crystal & case & method & remark & result \\
\hline
polar orthorhombic (Pca21) Hf₀.₅Zr₀.₅O₂ with Be on 3.12% of the cation sites and compensating vacancies on 1.56% of the O sites & fully relaxed (zero stress), one Zr₁₆Hf₁₅BeO₆₃ SQS realization, single ferroelectric domain, Voigt axes 1 ∥ long lattice vector and 3 ∥ P counted from fluorite & r2SCAN+rVV10 & - & clamped-ion piezoelectric constant e33 0.59 C/m²; internal-strain part of the piezoelectric constant e33 -1.96 C/m²; clamped-ion elastic constant C33 430 GPa \\
Al₀.₇₅Sc₀.₂₅N (wurtzite), Y content 2.08% of cation sites & σ = 0, monodomain, single SQS configuration, Al₃₅Sc₁₂YN₄₈ & r2SCAN+rVV10 & - & clamped-ion piezoelectric constant e33 -0.50 C/m²; internal-strain part of the piezoelectric constant e33 2.74 C/m²; clamped-ion elastic constant C33 383 GPa \\
o-ZrO₂ (Pca2₁, polar) with 1.56% of O sites vacant and uncompensated & Zr₃₂O₆₃ supercell, -2% biaxial strain in the (111) film plane, monodomain, long axis in direction 1 and fluorite-referenced polarization in direction 3 & r2SCAN+rVV10 & - & clamped-ion piezoelectric constant e33 0.67 C/m²; internal-strain part of the piezoelectric constant e33 -3.10 C/m²; clamped-ion elastic constant C33 431 GPa \\
polar orthorhombic (Pca21) HfO₂ with Sr on 3.12% of the cation sites and compensating vacancies on 1.56% of the O sites & (001) thin film under 0% epitaxial strain, equal biaxial, one Hf₃₁SrO₆₃ SQS supercell, single-domain, Cartesian 1 along the longest lattice vector of the polar cell, 3 along +P with fluorite as the zero of polarization & r2SCAN+rVV10 & - & clamped-ion piezoelectric constant e33 0.58 C/m²; internal-strain part of the piezoelectric constant e33 -1.97 C/m²; clamped-ion elastic constant C33 441 GPa \\
wurtzite-phase GaN & film orientation (0001), biaxial strain +1%, domain state: single & r2SCAN+rVV10 & - & clamped-ion piezoelectric constant e33 -0.83 C/m²; internal-strain part of the piezoelectric constant e33 1.73 C/m²; clamped-ion elastic constant C33 449 GPa \\
wurtzite-phase BeO & stress-free, single domain & r2SCAN+rVV10 & - & clamped-ion piezoelectric constant e33 -0.59 C/m²; internal-strain part of the piezoelectric constant e33 0.88 C/m²; clamped-ion elastic constant C33 525 GPa \\
polar orthorhombic (Pca21) HfO2 with Sc on 6.25% of the cation sites and compensating vacancies on 1.56% of the O sites & (001) film at -3% biaxial strain, one quasi-random Hf30Sc2O63 cell, single domain, axis 1 the long one and 3 along the polarization as counted from fluorite & r2SCAN+rVV10 & - & clamped-ion piezoelectric constant e33 0.65 C/m²; internal-strain part of the piezoelectric constant e33 -1.03 C/m²; clamped-ion elastic constant C33 477 GPa \\
polar orthorhombic (Pca21) Hf₀.₅Zr₀.₅O₂ with Lu on 6.25% of the cation sites and compensating vacancies on 1.56% of the O sites & (111) thin film under -2% epitaxial strain, equal biaxial, one Hf₁₅Zr₁₅Lu₂O₆₃ SQS supercell, single-domain, Cartesian 1 along the longest lattice vector of the polar cell, 3 along +P with fluorite as the zero of polarization & r2SCAN+rVV10 & - & clamped-ion piezoelectric constant e33 0.61 C/m²; internal-strain part of the piezoelectric constant e33 -2.34 C/m²; clamped-ion elastic constant C33 455 GPa \\
La–Y co-doped polar o-phase ZrO₂ (Pca2_1) with La on 6.25% and Y on 6.25% of cation sites, compensated by vacancies on 3.12% of O sites & fully relaxed (zero stress), one Zr₂₈La₂Y₂O₆₂ SQS realization, single ferroelectric domain, Voigt axes 1 ∥ long lattice vector and 3 ∥ P counted from fluorite & r2SCAN+rVV10 & the polar phase is strongly distorted; functionals disagree widely & clamped-ion piezoelectric constant e33 0.47 C/m²; internal-strain part of the piezoelectric constant e33 -0.65 C/m² \\
Zn/Si co-substituted wurtzite AlN with cation-site fractions of 16.7% Zn and 16.7% Si & σ = 0, monodomain, single SQS configuration, Al₃₂Zn₈Si₈N₄₈ & r2SCAN+rVV10 & - & clamped-ion piezoelectric constant e33 -0.56 C/m²; internal-strain part of the piezoelectric constant e33 1.75 C/m²; clamped-ion elastic constant C33 492 GPa \\
polar orthorhombic (Pca21) ZrO₂ with Ba on 3.12% of the cation sites and compensating vacancies on 1.56% of the O sites & (001) thin film under +2% epitaxial strain, equal biaxial, one Zr₃₁BaO₆₃ SQS supercell, single-domain, Cartesian 1 along the longest lattice vector of the polar cell, 3 along +P with fluorite as the zero of polarization & r2SCAN+rVV10 & - & clamped-ion piezoelectric constant e33 0.57 C/m²; internal-strain part of the piezoelectric constant e33 -2.75 C/m²; clamped-ion elastic constant C33 393 GPa \\
wurtzite Al₀.₆₇Sc₀.₃₃N with substitutional Mg (2.08% of cations) and substitutional O (2.08% of anions) & σ = 0, monodomain, single SQS configuration, Al₃₁Sc₁₆MgN₄₇O & r2SCAN+rVV10 & - & clamped-ion piezoelectric constant e33 -0.49 C/m²; internal-strain part of the piezoelectric constant e33 3.14 C/m²; clamped-ion elastic constant C33 358 GPa \\
wurtzite Al0.75Sc0.25N with Hf on 4.17% of the cation sites and C on 4.17% of the anion sites & stress-free, one quasi-random Al34Sc12Hf2C2N46 cell, single domain & r2SCAN+rVV10 & - & clamped-ion piezoelectric constant e33 -0.50 C/m²; internal-strain part of the piezoelectric constant e33 3.03 C/m²; clamped-ion elastic constant C33 373 GPa \\
ZnO (wurtzite), Be content 50% of cation sites & σ = 0, monodomain, single SQS configuration, Zn₂₄Be₂₄O₄₈ & r2SCAN+rVV10 & functionals disagree widely & clamped-ion piezoelectric constant e33 -0.62 C/m²; internal-strain part of the piezoelectric constant e33 1.32 C/m² \\
wurtzite GaN with Mg on 12.5% of the cation sites and Hf on 12.5% of the cation sites & stress-free, one quasi-random Ga36Mg6Hf6N48 cell, single domain & r2SCAN+rVV10 & - & clamped-ion piezoelectric constant e33 -0.79 C/m²; internal-strain part of the piezoelectric constant e33 2.32 C/m²; clamped-ion elastic constant C33 404 GPa \\
wurtzite AlN with Ca on 16.7% of the cation sites and Zr on 16.7% of the cation sites & (0001) film at -2% biaxial strain, one quasi-random Al32Ca8Zr8N48 cell, single domain & r2SCAN+rVV10 & - & clamped-ion piezoelectric constant e33 -0.64 C/m²; internal-strain part of the piezoelectric constant e33 2.00 C/m²; clamped-ion elastic constant C33 391 GPa \\
polar o-HfO₂ co-doped on the cation sublattice with Ca (6.25%) and Mo (6.25%) & fully relaxed (zero stress), one Hf₂₈Ca₂Mo₂O₆₄ SQS realization, single ferroelectric domain, Voigt axes 1 ∥ long lattice vector and 3 ∥ P counted from fluorite & r2SCAN+rVV10 & - & clamped-ion piezoelectric constant e33 0.61 C/m²; internal-strain part of the piezoelectric constant e33 -2.19 C/m²; clamped-ion elastic constant C33 445 GPa \\
AlN (wurtzite), Gd content 16.7% of cation sites & (0001) film, -3% epitaxial strain, one Al₄₀Gd₈N₄₈ SQS supercell, single-domain state & r2SCAN+rVV10 & - & clamped-ion piezoelectric constant e33 -0.69 C/m²; internal-strain part of the piezoelectric constant e33 1.69 C/m²; clamped-ion elastic constant C33 455 GPa \\
wurtzite Zn₀.₆₇Mg₀.₃₃O with Na on 4.17% of the cation sites and compensating vacancies on 2.08% of the O sites & σ = 0, monodomain, single SQS configuration, Zn₃₀Mg₁₆Na₂O₄₇ & r2SCAN+rVV10 & - & clamped-ion piezoelectric constant e33 -0.41 C/m²; internal-strain part of the piezoelectric constant e33 1.95 C/m²; clamped-ion elastic constant C33 275 GPa \\
In/Gd co-substituted wurtzite AlN with cation-site fractions of 4.17% In and 4.17% Gd & σ = 0, monodomain, single SQS configuration, Al₄₄In₂Gd₂N₄₈ & r2SCAN+rVV10 & - & clamped-ion piezoelectric constant e33 -0.48 C/m²; internal-strain part of the piezoelectric constant e33 2.00 C/m²; clamped-ion elastic constant C33 449 GPa \\
GaN (wurtzite), B content 8.33% of cation sites & (0001) film, +3% epitaxial strain, one Ga₄₄B₄N₄₈ SQS supercell, single-domain state & r2SCAN+rVV10 & - & clamped-ion piezoelectric constant e33 -0.75 C/m²; internal-strain part of the piezoelectric constant e33 1.84 C/m²; clamped-ion elastic constant C33 444 GPa \\
cation-deficient wurtzite AlN with 2.08% of cation sites vacant to compensate Si on 6.25% of cation sites & (0001) film, +3% epitaxial strain, one Al₄₄Si₃N₄₈ SQS supercell, single-domain state & r2SCAN+rVV10 & - & clamped-ion piezoelectric constant e33 -0.28 C/m²; internal-strain part of the piezoelectric constant e33 2.42 C/m²; clamped-ion elastic constant C33 423 GPa \\
polar orthorhombic (Pca21) Hf0.5Zr0.5O2 with Ca on 6.25% of the cation sites and compensating vacancies on 3.12% of the O sites & (111) film at +2% biaxial strain, one quasi-random Hf15Zr15Ca2O62 cell, single domain, axis 1 the long one and 3 along the polarization as counted from fluorite & r2SCAN+rVV10 & - & clamped-ion piezoelectric constant e33 0.52 C/m²; internal-strain part of the piezoelectric constant e33 -1.37 C/m²; clamped-ion elastic constant C33 408 GPa \\
cation-deficient wurtzite Zn₀.₆₇Mg₀.₃₃O with 6.25% of cation sites vacant to compensate Al on 12.5% of cation sites & σ = 0, monodomain, single SQS configuration, Zn₂₃Mg₁₆Al₆O₄₈ & r2SCAN+rVV10 & - & clamped-ion piezoelectric constant e33 -0.37 C/m²; internal-strain part of the piezoelectric constant e33 2.01 C/m²; clamped-ion elastic constant C33 295 GPa \\
polar orthorhombic (Pca21) Hf₀.₅Zr₀.₅O₂ with Ba on 6.25% of the cation sites and compensating vacancies on 3.12% of the O sites & fully relaxed (zero stress), one Hf₁₅Zr₁₅Ba₂O₆₂ SQS realization, single ferroelectric domain, Voigt axes 1 ∥ long lattice vector and 3 ∥ P counted from fluorite & r2SCAN+rVV10 & - & clamped-ion piezoelectric constant e33 0.55 C/m²; internal-strain part of the piezoelectric constant e33 -2.12 C/m²; clamped-ion elastic constant C33 406 GPa \\
polar orthorhombic (Pca21) HfO2 with Ce on 12.5% of the cation sites & (001) film at 0% biaxial strain, one quasi-random Hf28Ce4O64 cell, single domain, axis 1 the long one and 3 along the polarization as counted from fluorite & r2SCAN+rVV10 & - & clamped-ion piezoelectric constant e33 0.62 C/m²; internal-strain part of the piezoelectric constant e33 -2.18 C/m²; clamped-ion elastic constant C33 436 GPa \\
polar orthorhombic (Pca21) Hf₀.₅Zr₀.₅O₂ with Sr on 6.25% of the cation sites and compensating vacancies on 3.12% of the O sites & fully relaxed (zero stress), one Hf₁₅Zr₁₅Sr₂O₆₂ SQS realization, single ferroelectric domain, Voigt axes 1 ∥ long lattice vector and 3 ∥ P counted from fluorite & r2SCAN+rVV10 & - & clamped-ion piezoelectric constant e33 0.54 C/m²; internal-strain part of the piezoelectric constant e33 -2.01 C/m²; clamped-ion elastic constant C33 413 GPa \\
polar orthorhombic (Pca21) Hf0.5Zr0.5O2 with Ce on 6.25% of the cation sites & (001) film at -3% biaxial strain, one quasi-random Hf15Zr15Ce2O64 cell, single domain, axis 1 the long one and 3 along the polarization as counted from fluorite & r2SCAN+rVV10 & functionals disagree widely & clamped-ion piezoelectric constant e33 0.70 C/m²; internal-strain part of the piezoelectric constant e33 -1.36 C/m² \\
polar orthorhombic (Pca21) HfO₂ with Mg on 3.12% of the cation sites and compensating vacancies on 1.56% of the O sites & fully relaxed (zero stress), one Hf₃₁MgO₆₃ SQS realization, single ferroelectric domain, Voigt axes 1 ∥ long lattice vector and 3 ∥ P counted from fluorite & r2SCAN+rVV10 & - & clamped-ion piezoelectric constant e33 0.58 C/m²; internal-strain part of the piezoelectric constant e33 -1.84 C/m²; clamped-ion elastic constant C33 448 GPa \\
Ce-doped polar orthorhombic ZrO₂ (Pca2₁) with Ce on 12.5% of cation sites & (001) thin film under +2% epitaxial strain, equal biaxial, one Zr₂₈Ce₄O₆₄ SQS supercell, single-domain, Cartesian 1 along the longest lattice vector of the polar cell, 3 along +P with fluorite as the zero of polarization & r2SCAN+rVV10 & - & clamped-ion piezoelectric constant e33 0.60 C/m²; internal-strain part of the piezoelectric constant e33 -3.10 C/m²; clamped-ion elastic constant C33 392 GPa \\
polar orthorhombic (Pca21) ZrO₂ with Ca on 3.12% of the cation sites and compensating vacancies on 1.56% of the O sites & (111) thin film under -1% epitaxial strain, equal biaxial, one Zr₃₁CaO₆₃ SQS supercell, single-domain, Cartesian 1 along the longest lattice vector of the polar cell, 3 along +P with fluorite as the zero of polarization & r2SCAN+rVV10 & - & clamped-ion piezoelectric constant e33 0.61 C/m²; internal-strain part of the piezoelectric constant e33 -2.35 C/m²; clamped-ion elastic constant C33 424 GPa \\
Zn/V co-substituted wurtzite AlN with cation-site fractions of 4.17% Zn and 2.08% V & σ = 0, monodomain, single SQS configuration, Al₄₅Zn₂VN₄₈ & r2SCAN+rVV10 & - & clamped-ion piezoelectric constant e33 -0.48 C/m²; internal-strain part of the piezoelectric constant e33 1.98 C/m²; clamped-ion elastic constant C33 466 GPa \\